When the dissociation of adsorbed MoO2I2 into adsorbed MoO2I and I on C-precovered Mo(110) (8.9 C atoms per nm²) (1.12 nm² cell) is calculated with optB88-vdW//rev-vdW-DF2 (remark: the same calculation in rev-vdW-DF2 missed its lab check on clean surfaces' barriers; the layer has a lower arrangement that the search missed; the surface itself rearranges; the layer rearranges into a higher form than its reference, and a lower one may exist; may include a further rebuilding of the surface; the clean surface's value is doubtful; the top lies below the separated reactants or products), the change in apparent activation energy relative to the clean surface, both measured from the gas phase is -0.74 eV. When the reaction O2* → 2 O* on Ir(111) precovered with 1.9 (MeCp) per nm² (1.61 nm² cell) is calculated with rev-vdW-DF2 (remark: this method missed its lab check on clean surfaces' barriers; the clean surface's cell may differ in width), the change in apparent activation energy relative to the clean surface, both measured from the gas phase is -0.21 eV. When the reaction Rh(acac)(cod)* → Rh(CH3C(O)CHC(CH2)O)(cod)* + H* on Rh(111) precovered with 2.5 CH3 per nm² (1.57 nm² cell, acac: acetylacetonate, cod: 1,5-cyclooctadiene) is calculated with r²SCAN+rVV10//rev-vdW-DF2 (remark: the same calculation in rev-vdW-DF2 missed its lab check on clean surfaces' barriers; the search may have missed a lower arrangement of the layer; the slab's lower magnetic state isn't used), the change in apparent activation energy relative to the clean surface, both measured from the gas phase is 0.48 eV. When the reaction Ni(acac)2* → Ni(CH3C(O)CC(CH3)O)(acac)* + H* on Al/Ni-terminated NiAl(110) precovered with 21.9 Ni per nm² (1.64 nm² cell, acac: acetylacetonate) is calculated with rev-vdW-DF2 (remark: this method missed its lab check on clean surfaces' barriers; the surface itself rearranges; the program warned about an electronic state; it binds differently on the clean surface), the change in apparent activation energy relative to the clean surface, both measured from the gas phase is -1.85 eV. When the reaction Ru(dmbd)(CO)3* + O* → Ru(dmbd)(CO)2* + CO2* on Ru(0001) precovered with 5.0 O per nm² (1.59 nm² cell, dmbd: 2,3-dimethylbutadiene) is calculated with optB88-vdW//rev-vdW-DF2 (remark: the same calculation in rev-vdW-DF2 missed its lab check on clean surfaces' barriers; only an estimate, as no saddle converged; the clean surface's cell may differ in width; the clean surface's value is doubtful), the change in apparent activation energy relative to the clean surface, both measured from the gas phase is 1.38 eV. When MoO2Cl2* → MoO2Cl* + Cl* on O-precovered, Si-terminated tetragonal MoSi2(112) (12.1 O/nm²) (1.24 nm² cell) is calculated with RPBE//rev-vdW-DF2 (remark: the layer has a lower arrangement that the search missed; the saddle has no imaginary mode on a rigid slab; the surface itself rearranges; the layer rearranges into a higher form than its reference, and a lower one may exist; may include a further rebuilding of the surface; DFT didn't follow the whole path; it binds differently on the clean surface), the change in apparent activation energy relative to the clean surface, both measured from the gas phase is 3.95 eV. We ran r²SCAN+rVV10//rev-vdW-DF2 on the reaction Cu(hfac)(vtms)* → Cu(vtms)* + hfac* on Al-terminated θ-CuAl2(001) precovered with 21.9 Cu per nm² (1.83 nm² cell, hfac: hexafluoroacetylacetonate, vtms: vinyltrimethylsilane, SiC5H12) (remark: the same calculation in rev-vdW-DF2 missed its lab check on clean surfaces' barriers; the saddle has no imaginary mode on a rigid slab; the surface itself rearranges; counts from the reactant's rearranged layer; the layer is metastable; it binds differently on the clean surface) and found that its change in apparent activation energy relative to the clean surface, both measured from the gas phase is 0.55 eV.